Computed values

According to DFT-r2SCAN, cubic Ca3ZnO4 [Pm-3m] (remark: doubtful: it includes the strain energy of another functional's geometry) has a ΔEf of -2.7 eV/atom.